BaLaF₅ in C2/c, no. 15; r²SCAN+rVV10; calculated density: 5.43 g/cc; formation energy with respect to competing phases: 35 meV per atom; cohesion energy: 5.95 eV atom⁻¹
Zn4CoO5 in P3m1; r²SCAN+U; volume per atom: 12 Å^3/atom
NaBeP in P6₃/mmc, no. 194; HSE06 hybrid DFT; calculated energy band gap: 2.2 eV
Hf₃GeO₈ in I4̄2m, no. 121; r²SCANh; calculated smallest direct gap: 6.35 eV; calculated density: 9.48 g/cc; formation energy with respect to competing phases: 13 meV per atom
InAsSe in Pnma, no. 62; r2SCAN meta-GGA; heat of formation: -0.4 eV atom⁻¹
CaGdO₂ in I4₁/amd, no. 141; r2SCAN meta-GGA; bulk modulus B_0: 136 GPa
delafossite CuFeO₂ in R3̄m, no. 166; HSE06 hybrid DFT; calculated smallest direct gap: 1.62 eV; calculated density: 5.49 g/cc; vs measured: density = 5.41 g/cm³ (delafossite, natural mineral)
K₂TeS₄ in P1, no. 1; AFQMC on cohesion (against r²SCAN+rVV10); AFQMC correction to E_coh: -0.09 eV atom⁻¹
Hf₄C₃P in R3̄m, no. 166; r2SCAN meta-GGA; G: 162 GPa; Young's modulus of elasticity: 388 GPa
ScIrO₄ in P2₁/c, no. 14; r2SCAN meta-GGA; calculated density: 7.46 g/cc; formation energy with respect to competing phases: 29 meV per atom; cohesion energy: 5.81 eV atom⁻¹
(1 2 1) orthorhombic perovskite TbRhO₃ surface; r²SCAN+U; surface energy per unit area: 1.8 J m-2
Ti₅Ni₃ in R3̄m, no. 166; r²SCAN+rVV10 (remark: the magnetic order is undecided); net spin moment: 0.2 Bohr magnetons per atom
FeB4 in Pnnm; r2SCAN meta-GGA; G: 206 GPa; Young's modulus of elasticity: 498 GPa
Ge₄SiS₆ in Cc, no. 9; r²SCAN+rVV10; net spin moment: 0.0 Bohr magnetons per atom
LiSc₂O₃ in C2/m, no. 12; r2SCAN meta-GGA; volume per atom: 10 Å^3/atom
β-Y2Si2O7 in C2/m, (110) surface; r2SCAN meta-GGA; surface energy per unit area: 1.1 J m-2
Nb₃Fe₈Al in P3m1, no. 156; PBEsol+DMFT at 600 K with a fixed double counting, paramagnetic; PM-state E_gap (DMFT): 0.0 eV; m*/m_DFT from DMFT: 2.02; DMFT electronic specific heat coefficient per formula unit: 98.8 mJ/(mol K²); maximum instantaneous local moment along a single axis (DMFT): 2.01 μ_B; largest long-lived local moment along one axis in paramagnetic DMFT: 0.91 μ_B
Zn5TeSe4 in I-4m2; evGW0; calculated energy band gap: 2.6 eV
Cs3OI in P63/mmc; r²SCAN+rVV10; heat of formation: -1.5 eV atom⁻¹
ScCo4Ge6 in R-3m; r2SCAN meta-GGA; highest magnetic moment on any atom: 1.24 μ_B; magnetisation μ_0M: 0.00 T; abs(P(E_F)): 0.00 %; energetic preference for ferromagnetism over the lowest-lying alternative ordering: -28 meV per magnetic atom
ternary skutterudite Ge₃Ir₂S₃ in R3̄, no. 148; AMSET (on r²SCAN's bands); electron drift mobility in the PV cell: 17.4 cm2/V·s; hole mobility μ_p in the solar cell: 412.2 cm2/V·s
CdS2O3·2H2O in P21/c, (001) surface; r²SCAN+rVV10; surface energy per unit area: 0.3 J m-2
Mn₃Se₂S₄ in Pbca, no. 61; r2SCAN meta-GGA; G: 36 GPa; Young's modulus of elasticity: 90 GPa
CuInSnSe₄ in I4̄, no. 82; AMSET (on r²SCAN's bands); electron drift mobility in the PV cell: 676.1 cm2/V·s; hole mobility μ_p in the solar cell: 45.0 cm2/V·s